* low-density amorphous structure of InGaZnO4 at 4.75 grams per cubic centimetre, O atom (bonded to 2 In and 1 Ga at 1.85 to 2.17 Å), no defects, quench #8: r²SCAN with semicore states (remark: such values missed their lab check; a learned potential made the glass) quadrupole coupling C_Q of ¹⁷O 5.72 MHz